First-principles data

According to r2SCAN+rVV10, the (100) surface of α-PbO2-type (Pbcn) GeO2 (with H2O at Δμ = -1.5 eV (relative to the free molecule, 0 K), most stable termination located) (remark: this method missed its lab check) has a surface free energy of 1.64 J/m2.